DFT results

An O atom (bonded to 2 In, 1 Ga and 1 Zn; 3.40 Å from the defect) at an O vacancy holding two H (charge 0; as two H on metals; the missing O was bonded to 2 In and 2 Ga; nearest metals Ga at 1.6 Å, Ga at 1.9 Å, In at 2.9 Å, In at 3.4 Å and In at 3.5 Å) in amorphous In-Ga-Zn oxide (In:Ga:Zn = 3:2:1) was studied in LAK on r2SCAN geometries (remark: such values missed their lab check; a learned potential made the glass; includes a lasting rearrangement of the glass), where its quadrupole coupling C_Q of ¹⁷O equals 1.78 MHz.
An O atom (bonded to 4 In; 3.75 Å from the defect) at interstitial H (charge +1; as a hydroxyl; nearest metals In at 2.4 Å, In at 2.6 Å, Zn at 2.8 Å, In at 2.8 Å and In at 2.8 Å) in amorphous In-Zn oxide (In:Zn = 5:1) was studied in r²SCAN (remark: such values missed their lab check; a learned potential made the glass; the sign means little, as η is near 1), where its quadrupole coupling C_Q of ¹⁷O equals 1.89 MHz and its field-gradient asymmetry η equals 0.97.
Within LAK on r2SCAN geometries, an O atom (bonded to 3 In and 1 Zn at 2.04 to 2.41 Å) in amorphous indium-zinc oxide (2:1 In:Zn) (pristine structure from quench run 7) (remark: such values missed their lab check; a learned potential made the glass; the sign means little, as η is near 1) is found to have a quadrupole coupling C_Q of ¹⁷O of -3.12 MHz.
Within LAK on r2SCAN geometries, an O atom (bonded to 1 In and 3 Zn at 2.02 to 2.30 Å) in amorphous indium-zinc oxide (1:5 In:Zn) (pristine structure from quench run 3) (remark: such values missed their lab check; a learned potential made the glass; the sign means little, as η is near 1) is found to have a quadrupole coupling C_Q of ¹⁷O of -2.30 MHz.
Within HSE06 on r2SCAN geometries, an O atom (bonded to 2 Ga and 1 Zn; 2.69 Å from the defect) at an O vacancy holding one H (charge -1; as H on metal; the missing O was bonded to 3 Ga; nearest metals Ga at 1.6 Å, Ga at 1.7 Å, Ga at 2.2 Å, Ga at 3.2 Å and Ga at 3.3 Å) in amorphous Ga-Zn oxide (Ga:Zn = 5:1) (remark: such values missed their lab check; a learned potential made the glass; metals trap two of the electrons) is found to have a quadrupole coupling C_Q of ¹⁷O of 6.72 MHz.
An O atom (bonded to 2 Ga and 1 Zn; 3.94 Å from the defect) at an O vacancy holding two H (charge +2; as one H on metal and a hydroxyl; the missing O was bonded to 2 Ga and 1 Zn; nearest metals Ga at 1.7 Å, Ga at 1.9 Å, Zn at 2.3 Å, Zn at 2.7 Å and Ga at 3.4 Å) in amorphous gallium-zinc oxide (1:1 Ga:Zn) was studied in HSE06 on r2SCAN geometries (remark: such values missed their lab check; a learned potential made the glass), where its quadrupole coupling C_Q of ¹⁷O equals 6.04 MHz.
Within LAK on r2SCAN geometries, an O atom (bonded to 1 In, 1 Ga and 2 Zn; 3.73 Å from the defect) (the lower in coupling of 2 such) at an O vacancy (charge +2; the missing O was bonded to 2 In and 1 Zn; nearest metals In at 1.7 Å, In at 2.4 Å, Zn at 2.8 Å, Ga at 3.1 Å and Zn at 3.5 Å) in amorphous mixed oxide of indium, gallium and zinc in the atomic proportions 2:1:2 (remark: such values missed their lab check; a learned potential made the glass) is found to have a quadrupole coupling C_Q of ¹⁷O of -1.69 MHz.
Within r2SCAN with semicore states, an O atom (bonded to 1 Ga and 3 Zn at 1.90 to 2.15 Å) in amorphous gallium-zinc oxide (1:5 Ga:Zn) (pristine structure from quench run 7) (remark: such values missed their lab check; a learned potential made the glass; the sign means little, as η is near 1) is found to have a quadrupole coupling C_Q of ¹⁷O of 2.83 MHz.
An O atom (bonded to 3 Ga; 2.86 Å from the defect) at interstitial H (charge -1; as H on metal; nearest metals Ga at 1.6 Å, Ga at 1.9 Å, Ga at 2.9 Å, Ga at 3.0 Å and Ga at 3.4 Å) in amorphous Ga2O3 was studied in LAK on r2SCAN geometries (remark: such values missed their lab check; a learned potential made the glass; usually not the lowest form at this charge; includes a lasting rearrangement of the glass), where its quadrupole coupling C_Q of ¹⁷O equals 4.77 MHz.
An O atom (bonded to 2 In and 1 Ga; 2.75 Å from the defect) at an O vacancy (charge 0; the missing O was bonded to 3 Ga; nearest metals Ga at 1.5 Å, Ga at 2.0 Å, Ga at 2.1 Å, In at 3.5 Å and Ga at 3.7 Å) in amorphous In-Ga oxide (In:Ga = 1:5) was studied in LAK on r2SCAN geometries (remark: such values missed their lab check; a learned potential made the glass), where its quadrupole coupling C_Q of ¹⁷O equals 5.05 MHz.
Within r²SCAN, an O atom (bonded to 1 In and 2 Ga; 2.83 Å from the defect) at an O vacancy holding one H (charge +1; as H on metal; the missing O was bonded to 1 In and 3 Ga; nearest metals Ga at 1.9 Å, Ga at 2.1 Å, Ga at 2.5 Å, In at 2.5 Å and Ga at 3.2 Å) in amorphous mixed oxide of indium, gallium and zinc in the atomic proportions 1:4:1 (remark: such values missed their lab check; a learned potential made the glass) is found to have a quadrupole coupling C_Q of ¹⁷O of 5.59 MHz and a field-gradient asymmetry η of 0.32.
An O atom (bonded to 1 In, 2 Ga and 1 Zn; 3.98 Å from the defect) at an O vacancy (charge +2; the missing O was bonded to 4 In; nearest metals In at 2.0 Å, In at 2.3 Å, In at 2.3 Å, In at 2.4 Å and Ga at 3.8 Å) in amorphous mixed oxide of indium, gallium and zinc in the atomic proportions 2:3:1 was studied in LAK on r2SCAN geometries (remark: such values missed their lab check; a learned potential made the glass; includes a lasting rearrangement of the glass), where its quadrupole coupling C_Q of ¹⁷O equals 3.03 MHz.